DFT results

Task: estimate the DFT-LDA result for In3Ag5 [Amm2].
Answer: E_f -0.05 eV atom⁻¹

Q: What does r2SCAN meta-GGA give for ScBi3O6 [P21/c]?
A: The E_f is -1.86 eV atom⁻¹.

Task: estimate the r2SCAN meta-GGA result for Al2BP2As [I-4m2].
Answer: E_f -0.35 eV atom⁻¹

Task: estimate the PET-OMat-S (machine-learned potential) result for Ru3Ir [P-6m2].
Answer: E_f -0.03 eV atom⁻¹